First-principles data

* amorphous Si3N4 with 4.3 NH2 and 4.3 NH per nm², carrying the product of CoCp(CO)2 → Co(C5H5)(CO)* + CO, reaction Co(C5H5)(CO)* + H2 → Co(C5H5)(CO)(H2) (which leaves the surface, with the co-reactant's H-H bond parted), 1.16 nm² cell, gas at 10 Pa: transition-state theory on HSE06-D3(BJ)//r²SCAN+rVV10 (remark: not checked against measurements; a structure isn't fully relaxed; its edge-sharing tetrahedra may be unusually reactive; one patch of a glass that a learned potential made; the precursor's own reaction is doubtful; the slab has a lower form) Arrhenius activation energy for desorption of the gaseous product at 250 °C 0.51 eV, log10 k in s⁻¹ for the product desorption step at 250 °C 12.0